First-principles data

| compound | case | theory | remark | result |
|---|---|---|---|---|
| gaseous CrBr4⁺ | doublet, cation of: chromium tetrabromide | r²SCAN-D4//ωB97X-D3(BJ) | a ground state's spin is unsure | electronic energy of the quartet relative to the doublet 1.49 eV |
| silicon (space group Fd-3m) substitutionally doped with tin to 2.3×10²⁰ atoms/cm³ (0.463 atomic percent) | non-SOC calculation, ordered array of neutral impurities, host at its undoped r2SCAN lattice constants | r²SCAN | not checked against measurements | dopant scattering potential for electrons (rms matrix element times cell volume, between states 0.39 Å⁻¹ apart and 0.00 eV from the band edge) 7 eV Å³ |
| gaseous ZrCl4(C2H4) | name: tetrachloro(ethylene)zirconium | r²SCAN-D4//ωB97X-D3(BJ) | not checked against measurements | vertical ionization energy 10.19 eV; vertical electron affinity 1.15 eV; adiabatic electron affinity 2.12 eV; anion vertical detachment energy 3.26 eV |
| ring-C6 adsorbed on Si-terminated MnP-type RhSi(011) (axes b < a < c) | ring-C6: a ring of bare carbon atoms | optB88-vdW//rev-vdW-DF2 | the same calculation in rev-vdW-DF2 missed its lab check | formation energy (against CH4(g) and H2(g)) 12.69 eV |
| wurtzite GaN with Mg on 8.33% of the cation sites and Ti on 8.33% of the cation sites | stress-free, one quasi-random Ga40Mg4Ti4N48 cell, lowest unconstrained path found for polarization reversal in 48 formula units | r²SCAN+rVV10 | not checked against measurements | switching barrier 102.4 meV per formula unit |
| Si2H6 on clean NiSi(010) (Pnma setting, b the shortest axis) | undissociated, 0.89 molecules/nm² | vdW-DF2 | not checked against measurements; the thin slab distorts; the surface is metastable, as it has a lower form; at best metastable, as a reacted form is lower in r2SCAN+rVV10 | adsorption energy (negative if bound) -0.24 eV |
| InGaZnO4 with an amorphous structure | O atom (bonded to 1 In, 1 Ga and 1 Zn at 1.83 to 2.17 Å), pristine structure from quench run 1 | LAK on r²SCAN geometries | such values missed their lab check; a learned potential made the glass | quadrupole coupling C_Q of ¹⁷O 5.25 MHz |
| Ti-substituted Pca2₁ HfO2, 3.12% of cation sites | unstressed, one Hf31TiO64 SQS, uniform polarization inversion, SA-type oxygen displacement across the cation planes, Pbcm structure on the path | r²SCAN | not checked against measurements | switching barrier 174.0 meV per formula unit; energy of the reversed state relative to the start, with the dopants left in place 0.0 meV per formula unit; spontaneous polarization (half the charge switched along c) 69.9 μC/cm² |
| gas-phase reaction SiMe(NMe2)3 + NH3 → SiMe(NH2)(NMe2)2 + HNMe2 | - | transition-state theory on ωB97M(2)//PBE0-D3(BJ) | not checked against measurements; the barrier from the reactants' complex may be much higher | log10 of the rate per molecule in s⁻¹ under 100 Pa of the co-reactant (200 °C) -15.6; log10 of the rate per molecule in s⁻¹ under 100 Pa of the co-reactant (300 °C) -12.6; log10 of the rate per molecule in s⁻¹ under 100 Pa of the co-reactant (400 °C) -10.4 |
| H2O adsorbed on hydroxylated monoclinic HfO2(-111), with 2.3 terminal OH, 2.3 bridging OH and 2.3 H2O per nm² | coverage 0.76 per nm², intact | r²SCAN+rVV10 | - | net Bader charge on the adsorbate 0.01 e; vacuum level shift on adsorption -0.17 eV |
| HfO2 (monoclinic, (001) orientation) on SiO2 (amorphous) | O atom (bonded to 4 Hf at 2.07 to 2.30 Å; 2.1 Å from the defect's centre; 5.2 Å into the monoclinic HfO2 from the interface) at interstitial H (charge -1; 4.5 Å into the monoclinic HfO2 from the interface) in a stack | r²SCAN ΔSCF on HSE06 geometries | atoms' shifts narrowly missed their lab check; one small model of the interface | core-level O 1s binding-energy shift (relative to the same atom without the defect) -0.55 eV |
| Cu adatom on Al-terminated θ-CuAl2(211) | most stable termination, unreconstructed | r²SCAN | this method missed its lab check on pure metals' adatoms; a lower path may exist; this ideal face wouldn't be stable in equilibrium | migration barrier (along [-111]) 1.04 eV; migration barrier (across [-111]) 1.33 eV |